r2SCAN+rVV10 shifted to the HSE06 gap gives KAuUTe3 in Cmcm, #63 a direct absorption onset at α = 10 μm⁻¹ of 2.14 eV.
r2SCAN shifted to the HSE06 gap gives Cs3Rh2H9 in P6_3/mmc, #194 a direct absorption onset at α = 10 μm⁻¹ of 4.20 eV.
r2SCAN shifted to the HSE06 gap gives Cs3AgSi4 in Pmmn, #59 a direct absorption onset at α = 10 μm⁻¹ of 2.24 eV and an optical absorption coefficient for vertical transitions at a wavelength of 589 nm of 8.8 per μm.
r2SCAN+rVV10 shifted to the HSE06 gap gives YAsTe in Pnma a direct absorption onset at α = 10 μm⁻¹ of 1.11 eV.
r2SCAN shifted to the HSE06 gap gives LaFeAsO in P4/nmm a direct absorption onset at α = 10 μm⁻¹ of 2.06 eV, an optical absorption coefficient for vertical transitions at a wavelength of 589 nm of 14 per μm and a photovoltaic efficiency limit of a 0.5 μm film from direct optical transitions of 33.1 %.
r2SCAN+U shifted to the HSE06 gap gives Bi17W3O33 in P1, #1 a direct absorption onset at α = 10 μm⁻¹ of 2.02 eV.
r2SCAN shifted to the HSE06 gap gives KAsOF4 in P2_1/c, #14 a direct absorption onset at α = 10 μm⁻¹ of 7.46 eV.